Calculated properties

Formula & System & Method & Remark & Result \\
\hline
Si & C$_\text{i}$–F$_\text{i}$ pair, total magnetic moment 1 μB for q = 0 and 0 μB for q = -1 & r²SCAN & such values missed their lab check & PL band width W(0 K) for electron capture by the 0 state 0.12 eV; emission linewidth at 0 K for hole capture by the -1 charge state 0.13 eV \\
4-layer GaSe slab in the AbbA/BccB/CbbC/BaaB stacking order & anion positions in capital letters, lowest atomic plane first & HSE06 on r2SCAN+rVV10 geometries & not checked against measurements & V_2 − V_1 (mean electrostatic potential at each layer's atoms, layers numbered from the bottom) -7.6 mV; V_3 − V_2 (mean electrostatic potential at each layer's atoms, layers numbered from the bottom) 0.4 mV; V_4 − V_3 (mean electrostatic potential at each layer's atoms, layers numbered from the bottom) -23.6 mV \\